Computed values

According to r2SCAN meta-GGA, KCdFBrCl in Cm has an energy relative to the Pm order with 57% unlike pairs of -1.761 meV/atom.